Relaxed structures from a DFT study of these cases:
- MoO2Cl2 adsorbed on a full inhibitor layer of butylphosphonic acid (bound by BuPO3H2 + OH* → PC4H10O3* + H2O; 1.4 per nm²) on amorphous WO3 with 4.1 OH per nm² (a model of tungsten's native oxide)
- the reaction O-H* + MoO2Cl2 → O-MoO2Cl* + HCl at a full inhibitor layer of butylphosphonic acid (bound by BuPO3H2 + OH* → PC4H10O3* + H2O; 1.4 per nm²) on amorphous WO3 with 4.1 OH per nm² (a model of tungsten's native oxide)
- the reaction [C4H9O3P]H* + MoO2Cl2 → [C4H9O3P]MoO2Cl* + HCl at a full inhibitor layer of butylphosphonic acid (bound by BuPO3H2 + OH* → PC4H10O3* + H2O; 1.4 per nm²) on amorphous WO3 with 4.1 OH per nm² (a model of tungsten's native oxide)
- MoO2Cl2 adsorbed on a full inhibitor layer of butylphosphonic acid (bound by BuPO3H2 + OH* → PC4H10O3* + H2O; 1.4 per nm²), less one molecule per cell, on amorphous WO3 with 4.1 OH per nm² (a model of tungsten's native oxide)
- the reaction [C4H9O3P]H* + MoO2Cl2 → [C4H9O3P]MoO2Cl* + HCl at a full inhibitor layer of butylphosphonic acid (bound by BuPO3H2 + OH* → PC4H10O3* + H2O; 1.4 per nm²), less one molecule per cell, on amorphous WO3 with 4.1 OH per nm² (a model of tungsten's native oxide)
- the reaction O-H* + MoO2Cl2 → O-MoO2Cl* + HCl at a full inhibitor layer of butylphosphonic acid (bound by BuPO3H2 + OH* → PC4H10O3* + H2O; 1.4 per nm²), less one molecule per cell, on amorphous WO3 with 4.1 OH per nm² (a model of tungsten's native oxide)

They can include metastable forms and reference structures, such as a clean host or a free molecule. Learned potentials proposed many of the starting structures, and made any amorphous part.

A slab (C8Cl2H24MoO81P2W24), relaxed in r2SCAN+rVV10 with the first 41 atoms held:
142
Lattice="13 0 0 -6.5 11.2583 0 0 0 27.5" pbc="T T F"
O 9.265 6.312 6
O 4.03 7.802 6.834
O 5.083 1.396 6.901
O 6.802 7.093 6.995
W 8.525 6.497 7.505
O 9.619 2.319 7.848
W 5.19 7.299 7.954
O -4.59 11.031 8.09
O 8.461 4.839 8.161
O -3.351 7.589 8.39
W 5.209 1.922 8.495
O -0.436 8.037 8.541
O 4.078 3.421 8.591
O 6.772 2.964 8.651
O 0 2.267 8.779
O 4.562 5.848 8.786
O 1.914 5.646 9.039
W 8.707 3.062 9.056
O 5.324 8.605 9.173
O 6.236 0.538 9.312
O -2.498 9.727 9.434
O 3.776 1.086 9.534
O 7.17 6.813 9.628
W -1.751 8.041 9.59
W 3.143 4.679 9.686
W -3.952 10.958 9.659
O -5.116 9.355 10.006
O -2.032 6.262 10.066
O 8.383 1.628 10.191
O 9.856 3.882 10.182
O 2.038 3.284 10.321
W 0.402 2.379 10.407
O 1.269 0.734 10.642
W 6.707 8.163 10.662
O -0.513 4.042 10.75
W 7.045 0.512 11.014
O 11.819 1.503 11.228
O 2.555 7.682 11.188
O 1.342 10.29 11.179
O 3.686 5.254 11.291
O -0.996 8.367 11.286
O 5.7 9.831 11.308
W -1.934 4.961 11.424
O 5.257 7.313 11.629
O -3.462 10.378 11.742
O 5.418 0.182 11.792
O 9.232 5.695 12.003
O 7.733 7.862 12.202
W 5.124 11.232 12.205
O -1 6.081 12.446
W 3.57 7.039 12.38
O 7.238 1.77 12.507
O 3.265 1.648 12.6
O 10.575 3.693 12.75
O 3.468 10.978 12.68
O 0.656 2.678 12.764
W 3.855 0.1 12.966
O -2.701 7.704 13.211
W -0.736 8.173 13.217
O 1.008 8.778 13.32
O 2.279 6.014 13.441
W 8.778 6.8 13.357
O 3.569 8.435 13.599
O -1.396 9.72 13.7
O 6.091 11.224 13.675
O 4.605 5.815 14.012
O 7.221 5.982 14.109
O 5.318 0.989 14.246
W 6.853 1.874 14.309
O 7.96 0.089 14.362
W 0.803 3.138 14.447
O 2.675 3.473 14.401
O 6.21 3.52 14.442
W 2.336 9.775 14.393
O -3.837 10.851 14.428
O 9.714 5.437 14.526
O 8.709 2.845 14.552
W 10.262 3.698 14.61
O -0.776 4.057 14.621
O 11.008 1.807 14.786
O -0.623 7.327 14.825
O -4.494 8.168 14.864
W 3.058 5.253 14.995
O 4.009 10.476 15.297
O 0.518 1.701 15.443
W 6.097 5.401 15.478
H -0.853 6.654 15.517
W 11.814 0.425 15.662
W -4.511 9.744 15.744
O 1.286 4.66 15.783
O 1.785 9.143 15.859
O 4.443 4.602 16.097
O 2.748 6.686 16.073
O 6.808 10.481 16.105
H 0.564 5.191 16.232
O 7.071 1.639 16.267
O 5.795 6.987 16.32
O 10.411 3.862 16.563
O 7.201 4.702 16.617
H 3.14 7.257 16.775
O -0.808 5.691 16.916
O -3.283 9.985 16.902
H 4.613 1.268 17.2
O 11.413 0.916 17.286
O 7.799 8.333 17.28
P -1.54 4.534 17.525
H 2.152 1.355 17.62
H 9.643 0.803 17.71
P 7.522 1.495 17.714
H 7.681 3.66 17.653
H -0.864 2.482 17.821
O 8.718 0.524 17.908
O -0.507 3.395 17.885
H -2.006 7.641 17.976
Mo 6.284 7.942 18.044
Cl 3.999 8.557 18.011
H 9.048 6.137 18.111
C 4.844 1.493 18.246
H 4.955 2.582 18.313
O 7.925 2.889 18.265
H -0.377 10.991 18.386
C 6.163 0.802 18.619
C 2.365 1.649 18.652
H 2.392 2.742 18.679
C -2.522 7.53 18.932
C -2.403 4.946 19.026
C -3.28 6.202 18.972
O 6.511 6.58 18.978
H -3.263 8.331 18.968
C 3.681 1.045 19.123
H -2.886 11.212 19.098
H 1.528 1.318 19.269
H 9.996 4.065 19.273
Cl 6.49 9.621 19.612
H 6.389 0.901 19.685
H -1.633 5.031 19.798
H 9.079 6.184 19.858
H -0.674 7.038 19.986
C -1.528 7.712 20.073
H -1.131 8.729 20.078
H 3.875 1.331 20.162
H -2 7.538 21.044

A slab (C8Cl2H24MoO81P2W24), relaxed in r2SCAN+rVV10 with the first 41 atoms held:
142
Lattice="13 0 0 -6.5 11.2583 0 0 0 27.5" pbc="T T F"
O 9.265 6.312 6
O 4.03 7.802 6.834
O 5.083 1.396 6.901
O 6.802 7.093 6.995
W 8.525 6.497 7.505
O 9.619 2.319 7.848
W 5.19 7.299 7.954
O -4.59 11.031 8.09
O 8.461 4.839 8.161
O -3.351 7.589 8.39
W 5.209 1.922 8.495
O -0.436 8.037 8.541
O 4.078 3.421 8.591
O 6.772 2.964 8.651
O 0 2.267 8.779
O 4.562 5.848 8.786
O 1.914 5.646 9.039
W 8.707 3.062 9.056
O 5.324 8.605 9.173
O 6.236 0.538 9.312
O -2.498 9.727 9.434
O 3.776 1.086 9.534
O 7.17 6.813 9.628
W -1.751 8.041 9.59
W 3.143 4.679 9.686
W -3.952 10.958 9.659
O -5.116 9.355 10.006
O -2.032 6.262 10.066
O 8.383 1.628 10.191
O 9.856 3.882 10.182
O 2.038 3.284 10.321
W 0.402 2.379 10.407
O 1.269 0.734 10.642
W 6.707 8.163 10.662
O -0.513 4.042 10.75
W 7.045 0.512 11.014
O 11.819 1.503 11.228
O 2.555 7.682 11.188
O 1.342 10.29 11.179
O 3.686 5.254 11.291
O -0.996 8.367 11.286
O 5.7 9.831 11.324
W -1.937 4.956 11.43
O 5.26 7.308 11.635
O 5.397 0.184 11.751
O -3.485 10.394 11.761
O 9.232 5.715 11.976
O 7.737 7.892 12.197
W 5.1 11.236 12.197
W 3.568 7.037 12.383
O 3.257 1.696 12.549
O 7.243 1.733 12.504
O -1.019 6.085 12.453
O 3.442 10.991 12.658
O 0.638 2.675 12.798
O 10.566 3.709 12.777
W 3.877 0.163 12.926
W -0.761 8.175 13.221
W 8.757 6.787 13.336
O -2.726 7.726 13.269
O 1.009 8.761 13.307
O 2.288 6.048 13.483
O 3.581 8.464 13.571
O 12.529 0.009 13.697
O -1.391 9.733 13.68
O 4.588 5.837 14.041
O 7.216 5.933 13.998
O 5.295 0.978 14.197
W 6.81 1.91 14.313
O 7.957 0.051 14.353
O 2.632 3.52 14.428
O 6.132 3.505 14.358
W 2.308 9.756 14.364
W 0.772 3.134 14.482
O 9.687 5.46 14.516
O -3.735 10.947 14.479
O 8.668 2.868 14.564
O -0.803 4.044 14.646
W 10.223 3.721 14.651
O -0.619 7.344 14.828
O -4.629 8.145 14.901
O 10.942 1.828 14.965
W 3.019 5.283 15.073
O 3.971 10.474 15.281
W 6.05 5.568 15.429
O 0.489 1.676 15.459
H -0.871 6.712 15.581
W -4.576 9.785 15.599
W 11.783 0.391 15.672
O 1.247 4.66 15.852
O 1.752 9.106 15.855
O 6.751 10.358 16.015
O 4.41 4.709 16.141
O 2.727 6.748 16.122
O 5.945 7.107 16.139
O 6.95 1.582 16.222
H 2.146 7.541 16.193
H 0.52 5.198 16.275
O 10.369 3.987 16.556
O 7.146 4.728 16.584
O -0.888 5.851 16.849
O -3.661 9.726 17.032
H 4.443 1.457 17.155
H 7.455 3.978 17.276
H 8.784 6.451 17.291
O 11.53 0.638 17.384
H 1.958 1.553 17.554
P -1.745 4.837 17.553
H 1.969 10.965 17.581
P 7.356 1.619 17.714
O 8.598 0.626 17.879
H -2.937 7.507 17.877
C 4.66 1.664 18.209
O 7.781 2.975 18.16
C -3.655 6.743 18.184
H 4.791 2.749 18.29
O -0.797 3.82 18.265
Cl 3.795 9.493 18.368
H -0.609 11.135 18.387
C 5.961 0.949 18.599
C 2.175 1.855 18.583
H 2.227 2.947 18.599
H -1.304 3.103 18.742
C -2.884 5.535 18.727
H 6.596 6.238 18.695
H 8.002 8.28 18.828
H 3.391 0.136 19.033
H 9.453 4.718 19.031
C 3.476 1.227 19.064
H 1.331 1.549 19.203
C 8.386 7.334 19.218
O 10.663 2.034 19.341
Mo 10.811 0.323 19.395
H -2.288 5.821 19.6
C 7.214 6.428 19.574
H 6.18 1.06 19.666
H 7.542 5.463 19.968
O 12.314 0.032 20.057
H 3.662 1.5 20.108
H -4.048 7.587 20.122
H 6.581 6.895 20.328
Cl 2.863 11.148 21.1

A slab (C8Cl2H24MoO81P2W24), relaxed in r2SCAN+rVV10 with the first 41 atoms held:
142
Lattice="13 0 0 -6.5 11.2583 0 0 0 27.5" pbc="T T F"
O 9.265 6.312 6
O 4.03 7.802 6.834
O 5.083 1.396 6.901
O 6.802 7.093 6.995
W 8.525 6.497 7.505
O 9.619 2.319 7.848
W 5.19 7.299 7.954
O -4.59 11.031 8.09
O 8.461 4.839 8.161
O -3.351 7.589 8.39
W 5.209 1.922 8.495
O -0.436 8.037 8.541
O 4.078 3.421 8.591
O 6.772 2.964 8.651
O 0 2.267 8.779
O 4.562 5.848 8.786
O 1.914 5.646 9.039
W 8.707 3.062 9.056
O 5.324 8.605 9.173
O 6.236 0.538 9.312
O -2.498 9.727 9.434
O 3.776 1.086 9.534
O 7.17 6.813 9.628
W -1.751 8.041 9.59
W 3.143 4.679 9.686
W -3.952 10.958 9.659
O -5.116 9.355 10.006
O -2.032 6.262 10.066
O 8.383 1.628 10.191
O 9.856 3.882 10.182
O 2.038 3.284 10.321
W 0.402 2.379 10.407
O 1.269 0.734 10.642
W 6.707 8.163 10.662
O -0.513 4.042 10.75
W 7.045 0.512 11.014
O 11.819 1.503 11.228
O 2.555 7.682 11.188
O 1.342 10.29 11.179
O 3.686 5.254 11.291
O -0.996 8.367 11.286
O 5.705 9.831 11.318
W -1.932 4.966 11.417
O 5.254 7.313 11.631
O -3.467 10.377 11.744
O 5.417 0.177 11.79
O 9.234 5.697 11.998
O 7.735 7.854 12.198
W 5.133 11.235 12.216
O -1 6.082 12.444
W 3.57 7.04 12.382
O 7.231 1.766 12.507
O 3.272 1.649 12.601
O 10.563 3.682 12.727
O 3.476 10.978 12.693
O 0.661 2.661 12.757
W 3.856 0.098 12.965
O -2.7 7.699 13.225
W -0.726 8.178 13.221
O 1.015 8.789 13.325
W 8.783 6.795 13.359
O 2.274 6.021 13.452
O 3.572 8.436 13.601
O -1.399 9.72 13.701
O 6.099 11.228 13.685
O 4.596 5.819 14.025
O 7.216 5.979 14.109
O 5.316 0.979 14.25
W 6.849 1.866 14.31
O 7.963 0.09 14.368
W 0.793 3.142 14.436
O 2.663 3.485 14.395
O 6.198 3.511 14.439
W 2.351 9.782 14.401
O -3.835 10.859 14.435
O 8.701 2.832 14.528
O 9.707 5.423 14.52
W 10.259 3.673 14.578
O -0.774 4.071 14.584
O 11.012 1.809 14.775
O -0.614 7.331 14.82
O -4.517 8.178 14.857
W 3.046 5.256 15.006
O 4.02 10.487 15.313
O 0.508 1.722 15.458
W 6.096 5.386 15.472
H -0.852 6.677 15.541
W 11.821 0.442 15.691
W -4.508 9.749 15.747
O 1.274 4.636 15.816
O 1.803 9.146 15.866
O 4.432 4.602 16.1
O 2.722 6.681 16.093
O 6.822 10.504 16.134
H 0.548 5.172 16.243
O 7.075 1.64 16.266
O 5.821 6.961 16.344
O 10.416 3.833 16.523
O 7.201 4.671 16.603
O -0.87 5.743 16.842
H 3.145 7.23 16.794
O -3.264 9.955 16.895
H 4.621 1.287 17.17
O 11.394 0.956 17.293
O 7.825 8.327 17.288
H 2.166 1.396 17.537
P -1.825 4.794 17.502
H 7.682 3.649 17.649
H 9.632 0.794 17.721
P 7.52 1.493 17.716
H 9.191 5.984 17.653
O 8.707 0.511 17.913
Mo 6.341 7.876 18.077
Cl 4.047 8.472 18.074
C 4.839 1.523 18.216
H -1.185 2.859 18.223
H 4.961 2.612 18.27
O 7.94 2.884 18.262
C -3.079 5.681 18.412
H -2.171 7.627 18.434
H -0.403 11.009 18.397
O -1.051 3.795 18.456
C 6.146 0.822 18.616
C 2.354 1.703 18.569
H 2.386 2.796 18.585
O 6.64 6.493 18.963
H 3.582 0.009 19.073
C 3.657 1.1 19.079
H 9.412 4.971 19.068
H 1.502 1.38 19.171
C -2.565 6.915 19.162
H -3.432 7.394 19.63
H 6.361 0.935 19.683
Cl 6.531 9.508 19.693
H -0.613 6.207 19.75
H 3.832 1.404 20.117
C -1.51 6.62 20.226
H -1.203 7.571 20.669
H -2.201 4.68 20.936
C -1.992 5.679 21.323
H -2.905 6.058 21.789
H -1.238 5.571 22.104

A slab (C8Cl2H24MoO81P2W24), relaxed in r2SCAN+rVV10 with the first 41 atoms held:
142
Lattice="13 0 0 -6.5 11.2583 0 0 0 27.5" pbc="T T F"
O 9.265 6.312 6
O 4.03 7.802 6.834
O 5.083 1.396 6.901
O 6.802 7.093 6.995
W 8.525 6.497 7.505
O 9.619 2.319 7.848
W 5.19 7.299 7.954
O -4.59 11.031 8.09
O 8.461 4.839 8.161
O -3.351 7.589 8.39
W 5.209 1.922 8.495
O -0.436 8.037 8.541
O 4.078 3.421 8.591
O 6.772 2.964 8.651
O 0 2.267 8.779
O 4.562 5.848 8.786
O 1.914 5.646 9.039
W 8.707 3.062 9.056
O 5.324 8.605 9.173
O 6.236 0.538 9.312
O -2.498 9.727 9.434
O 3.776 1.086 9.534
O 7.17 6.813 9.628
W -1.751 8.041 9.59
W 3.143 4.679 9.686
W -3.952 10.958 9.659
O -5.116 9.355 10.006
O -2.032 6.262 10.066
O 8.383 1.628 10.191
O 9.856 3.882 10.182
O 2.038 3.284 10.321
W 0.402 2.379 10.407
O 1.269 0.734 10.642
W 6.707 8.163 10.662
O -0.513 4.042 10.75
W 7.045 0.512 11.014
O 11.819 1.503 11.228
O 2.555 7.682 11.188
O 1.342 10.29 11.179
O 3.686 5.254 11.291
O -0.996 8.367 11.286
O 5.682 9.831 11.31
W -1.929 4.968 11.43
O 5.267 7.307 11.632
O -3.457 10.393 11.742
O 5.415 0.232 11.798
O 9.254 5.749 12
O 7.75 7.917 12.209
W 5.11 11.236 12.208
W 3.566 7.005 12.373
O -0.995 6.091 12.45
O 7.353 1.668 12.553
O 3.272 1.636 12.707
O 10.546 3.712 12.739
O 3.454 10.991 12.717
O 0.662 2.737 12.756
W 3.858 0.069 12.996
W -0.695 8.184 13.219
O -2.688 7.738 13.271
O 1.045 8.807 13.348
W 8.78 6.836 13.358
O 2.268 6.096 13.471
O 3.622 8.444 13.596
O -1.347 9.741 13.681
O 6.103 11.249 13.653
O 4.6 5.821 13.984
O 7.205 5.958 13.982
O 5.397 0.94 14.278
W 6.988 1.69 14.346
O 6.246 3.43 14.334
W 0.82 3.193 14.44
W 2.457 9.713 14.434
O -3.8 10.762 14.448
O 8.001 0.06 14.514
O 2.643 3.489 14.499
O 9.686 5.445 14.526
O 8.718 2.825 14.577
W 10.268 3.723 14.617
O -0.82 4.074 14.624
O 11.01 1.814 14.756
O -0.588 7.345 14.824
O -4.53 8.105 14.969
W 3.053 5.367 15.086
W 6.11 5.071 15.214
O 4.058 10.485 15.32
O 0.518 1.756 15.443
H -0.899 6.709 15.533
W 11.859 0.487 15.662
O 1.217 4.804 15.705
W -4.504 9.708 15.805
O 1.914 9.021 15.87
O 4.495 4.557 16.066
H 0.481 5.316 16.142
O 5.807 6.939 16.089
O 6.855 10.568 16.07
O 2.892 6.647 16.222
O 7.061 1.727 16.332
O 7.231 4.733 16.497
O 10.381 3.861 16.573
O -0.925 5.774 16.845
O -3.239 9.937 16.922
O 11.448 1.004 17.273
H 4.648 1.287 17.252
P -1.586 4.605 17.505
O 7.632 8.56 17.466
H 2.188 1.327 17.614
H 9.66 0.985 17.725
H 7.648 3.788 17.666
H 1.962 7.148 17.73
Mo 6.113 7.704 17.656
P 7.518 1.621 17.785
H -0.826 2.592 17.805
O -0.503 3.516 17.871
H 9.202 6.328 17.901
O 8.753 0.696 17.976
C 4.85 1.529 18.3
O 7.856 3.039 18.314
Cl 4.474 9.101 18.3
H 4.919 2.622 18.36
H -1.709 7.664 18.377
H -0.307 11.074 18.501
C 6.189 0.892 18.704
C 2.363 1.611 18.655
H 2.353 2.703 18.7
O 6.321 6.525 18.833
C -3.309 6.304 18.881
Cl 1.364 7.289 18.881
H -3.198 8.432 18.879
C -2.451 5.035 18.997
C -2.527 7.599 19.099
H -2.845 11.209 19.126
C 3.686 1.044 19.154
H 1.522 1.245 19.247
H 9.947 4.161 19.261
H 8.884 6.238 19.616
H 6.403 1.031 19.768
H -1.685 5.142 19.771
H 3.85 1.334 20.197
C -1.981 7.754 20.513
H -1.489 8.721 20.631
H -1.238 6.993 20.759
H -2.782 7.694 21.255

A slab (C8ClH23MoO81P2W24), relaxed in r2SCAN+rVV10 with the first 41 atoms held:
140
Lattice="13 0 0 -6.5 11.2583 0 0 0 27.5" pbc="T T F"
O 9.265 6.312 6
O 4.03 7.802 6.834
O 5.083 1.396 6.901
O 6.802 7.093 6.995
W 8.525 6.497 7.505
O 9.619 2.319 7.848
W 5.19 7.299 7.954
O -4.59 11.031 8.09
O 8.461 4.839 8.161
O -3.351 7.589 8.39
W 5.209 1.922 8.495
O -0.436 8.037 8.541
O 4.078 3.421 8.591
O 6.772 2.964 8.651
O 0 2.267 8.779
O 4.562 5.848 8.786
O 1.914 5.646 9.039
W 8.707 3.062 9.056
O 5.324 8.605 9.173
O 6.236 0.538 9.312
O -2.498 9.727 9.434
O 3.776 1.086 9.534
O 7.17 6.813 9.628
W -1.751 8.041 9.59
W 3.143 4.679 9.686
W -3.952 10.958 9.659
O -5.116 9.355 10.006
O -2.032 6.262 10.066
O 8.383 1.628 10.191
O 9.856 3.882 10.182
O 2.038 3.284 10.321
W 0.402 2.379 10.407
O 1.269 0.734 10.642
W 6.707 8.163 10.662
O -0.513 4.042 10.75
W 7.045 0.512 11.014
O 11.819 1.503 11.228
O 2.555 7.682 11.188
O 1.342 10.29 11.179
O 3.686 5.254 11.291
O -0.996 8.367 11.286
O 5.684 9.831 11.309
W -1.929 4.967 11.429
O 5.269 7.308 11.632
O -3.455 10.393 11.746
O 5.415 0.234 11.799
O 9.257 5.753 12
O 7.754 7.922 12.208
W 5.109 11.235 12.206
O -0.994 6.092 12.45
W 3.565 7.004 12.374
O 7.36 1.665 12.552
O 3.273 1.633 12.713
O 10.547 3.714 12.742
O 3.453 10.992 12.707
O 0.653 2.737 12.762
W 3.861 0.068 12.999
W -0.697 8.179 13.217
O -2.686 7.738 13.281
O 1.045 8.801 13.347
W 8.778 6.837 13.357
O 2.266 6.099 13.467
O 3.628 8.444 13.598
O -1.343 9.739 13.678
O 6.098 11.247 13.657
O 4.602 5.811 13.97
O 7.206 5.954 13.967
O 5.406 0.935 14.28
W 6.999 1.682 14.345
O 6.252 3.422 14.323
W 0.819 3.189 14.446
W 2.456 9.7 14.435
O 8.007 0.054 14.514
O 2.634 3.469 14.512
O 9.684 5.447 14.529
O -3.795 10.757 14.457
O 8.721 2.825 14.58
W 10.27 3.729 14.618
O -0.823 4.08 14.637
O 11.005 1.815 14.755
O -0.583 7.342 14.828
O -4.538 8.103 14.974
W 3.053 5.374 15.087
W 6.105 5.061 15.197
O 4.052 10.482 15.316
O 0.508 1.753 15.452
H -0.902 6.709 15.528
W 11.849 0.486 15.66
O 1.22 4.812 15.705
W -4.515 9.706 15.807
O 1.909 9.012 15.869
O 4.5 4.549 16.058
O 5.805 6.939 16.063
O 6.844 10.563 16.069
H 0.494 5.327 16.15
O 2.929 6.653 16.206
O 7.066 1.724 16.333
O 7.23 4.736 16.483
O 10.38 3.866 16.578
O -0.916 5.773 16.902
O -3.263 9.925 16.942
H 4.647 1.324 17.241
O 11.433 0.999 17.272
P -1.592 4.592 17.525
O 7.594 8.558 17.47
H 2.184 1.356 17.577
H 7.637 3.81 17.644
Mo 6.076 7.696 17.638
H 9.649 0.987 17.735
P 7.512 1.643 17.79
H -0.842 2.572 17.806
O -0.517 3.494 17.892
H 9.115 6.241 17.949
O 8.742 0.716 18.008
C 4.839 1.567 18.29
H 4.908 2.66 18.348
O 7.845 3.066 18.304
H -1.856 7.665 18.324
Cl 4.415 9.074 18.28
H -0.329 11.111 18.514
C 2.348 1.647 18.618
C 6.173 0.93 18.709
H 2.338 2.739 18.654
O 6.277 6.51 18.812
C -3.367 6.239 18.914
H -3.334 8.368 18.932
C -2.477 4.991 19.017
C 3.666 1.083 19.133
C -2.62 7.56 19.099
H -2.864 11.248 19.107
H 1.501 1.285 19.203
H 9.934 4.103 19.261
H 8.85 6.159 19.673
H 6.379 1.077 19.773
H -1.726 5.1 19.803
H 3.819 1.376 20.178
C -1.99 7.723 20.477
H -1.568 8.723 20.591
H -1.176 7.016 20.651
H -2.73 7.583 21.27

A slab (C8H24O79P2W24), relaxed in r2SCAN+rVV10 with the first 41 atoms held:
137
Lattice="13 0 0 -6.5 11.2583 0 0 0 27.5" pbc="T T F"
O 9.265 6.312 6
O 4.03 7.802 6.834
O 5.083 1.396 6.901
O 6.802 7.093 6.995
W 8.525 6.497 7.505
O 9.619 2.319 7.848
W 5.19 7.299 7.954
O -4.59 11.031 8.09
O 8.461 4.839 8.161
O -3.351 7.589 8.39
W 5.209 1.922 8.495
O -0.436 8.037 8.541
O 4.078 3.421 8.591
O 6.772 2.964 8.651
O 0 2.267 8.779
O 4.562 5.848 8.786
O 1.914 5.646 9.039
W 8.707 3.062 9.056
O 5.324 8.605 9.173
O 6.236 0.538 9.312
O -2.498 9.727 9.434
O 3.776 1.086 9.534
O 7.17 6.813 9.628
W -1.751 8.041 9.59
W 3.143 4.679 9.686
W -3.952 10.958 9.659
O -5.116 9.355 10.006
O -2.032 6.262 10.066
O 8.383 1.628 10.191
O 9.856 3.882 10.182
O 2.038 3.284 10.321
W 0.402 2.379 10.407
O 1.269 0.734 10.642
W 6.707 8.163 10.662
O -0.513 4.042 10.75
W 7.045 0.512 11.014
O 11.819 1.503 11.228
O 2.555 7.682 11.188
O 1.342 10.29 11.179
O 3.686 5.254 11.291
O -0.996 8.367 11.286
O 5.691 9.835 11.305
W -1.931 4.961 11.418
O 5.261 7.313 11.643
O 5.392 0.173 11.746
O -3.488 10.37 11.759
O 9.237 5.725 11.978
O 7.743 7.877 12.194
W 5.121 11.232 12.21
W 3.567 7.042 12.385
O 3.241 1.671 12.543
O 7.232 1.736 12.494
O -1.015 6.089 12.451
O 0.646 2.683 12.749
O 10.549 3.7 12.738
O 3.467 10.975 12.7
W 3.871 0.143 12.923
W -0.731 8.168 13.219
W 8.762 6.782 13.346
O -2.717 7.703 13.33
O 1.015 8.759 13.332
O 2.293 6.055 13.484
O 3.574 8.463 13.585
O -1.388 9.715 13.675
O 6.096 11.209 13.674
O 7.226 5.916 14.027
O 4.597 5.848 14.063
O 5.279 0.971 14.182
O 7.946 0.048 14.344
W 6.788 1.911 14.301
O 6.11 3.509 14.341
W 0.777 3.15 14.432
O 2.637 3.54 14.373
W 2.346 9.784 14.398
O 8.656 2.839 14.539
O 9.684 5.423 14.521
O -3.736 10.934 14.489
W 10.219 3.677 14.597
O -0.795 4.06 14.604
O 10.982 1.806 14.756
O -0.572 7.32 14.837
O -4.698 8.169 14.876
W 3.017 5.277 15.072
O 0.521 1.691 15.407
W 6.052 5.539 15.441
O 3.952 10.499 15.352
H -0.885 6.652 15.498
W -4.616 9.794 15.6
W 11.792 0.448 15.668
O 1.261 4.627 15.852
O 1.762 9.135 15.887
O 4.395 4.694 16.147
O 2.702 6.743 16.125
O 6.728 10.398 16.072
O 6.906 1.591 16.195
O 5.959 7.065 16.183
H 2.093 7.514 16.167
H 0.519 5.135 16.304
O 10.382 3.842 16.518
O 7.131 4.668 16.602
O -0.857 5.677 16.919
O -3.693 9.668 17.024
H 4.411 1.521 17.121
O 11.558 0.984 17.278
H 7.44 3.918 17.264
H 8.886 6.358 17.35
H 1.856 10.887 17.352
H 1.925 1.636 17.519
P -1.726 4.629 17.549
P 7.34 1.529 17.683
O 8.516 0.479 17.792
H -1.103 2.595 18.023
H -2.788 7.325 17.979
C 4.63 1.664 18.185
O 7.806 2.859 18.171
O -0.847 3.52 18.236
H 4.79 2.739 18.324
C -3.543 6.586 18.257
H -0.707 11.092 18.282
C 5.907 0.892 18.538
C 2.143 1.875 18.563
H 2.205 2.964 18.641
H 6.68 6.221 18.709
C -2.837 5.319 18.754
H 3.336 0.121 18.928
C 3.435 1.207 19.013
H 9.457 4.525 19.017
H 8.202 8.167 18.958
H 1.292 1.547 19.161
C 8.522 7.182 19.308
H 6.122 0.948 19.61
H -2.234 5.537 19.642
C 7.295 6.329 19.604
H 7.562 5.327 19.948
H 3.623 1.425 20.07
H -3.909 7.356 20.23
H 6.679 6.79 20.378
